rev-vdW-DF2 run on TiCl4 on an otherwise clean Pd(111) surface, not dissociated, surface concentration 0.95E14 cm-2 finished: shortest Ti(adsorbate)-Pd(surface) bond length = 2.29 Å